First-principles data

compound; space group; system; functional; lowest optical-branch frequency at the BZ center (negative for an imaginary mode) [cm-1]
tetragonal La2Ti3AuSi4; P-4m2; -; SevenNet-0 (machine-learned potential); 60.34
tetragonal FeRu; P4/mmm; +1% strain along [100], no Poisson relaxation; SevenNet-l3i5 (machine-learned potential); 92.91